r2SCAN+U run on Hg1 O12 Pu3 Tl4 in C2/m, no. 12 finished: nearest-neighbour bond length d(Pu–O) = 1.81 Å, nearest-neighbour bond length d(Hg–O) = 2.06 Å, nearest-neighbour bond length d(Tl–O) = 3.01 Å
r2SCAN meta-GGA run on Hf1 S1 Ti2 in Cmcm, no. 63 finished: nearest-neighbour bond length d(Ti–S) = 2.49 Å, nearest-neighbour bond length d(Hf–S) = 2.69 Å
r2SCAN meta-GGA run on La3Ni2Ga3 in C2/m finished: nearest-neighbour bond length d(Ni–Ga) = 2.42 Å, nearest-neighbour bond length d(La–Ni) = 2.68 Å, nearest-neighbour bond length d(La–Ga) = 3.23 Å
r2SCAN meta-GGA run on alpha-Na2S2 finished: nearest-neighbour S–S distance = 2.13 Å, nearest-neighbour bond length d(Na–S) = 2.83 Å